Computed values

interstitial H near the a-HfO$_{2}$/a-In$_{2}$O$_{3}$ interface, 3.2 Å into the amorphous In2O3 from interface 1, bonded to 1 O at charge +1, bonded to 1 In at charge -1
functional: DFT (r2SCAN)
remark: one site in one model; one charge is only metastable; includes a wider rearrangement of the stack; the same calculation in HSE06 missed its lab check
E$_{t}$ − E$_{v}$ (+1/0), a-In$_{2}$O$_{3}$: 5.56 eV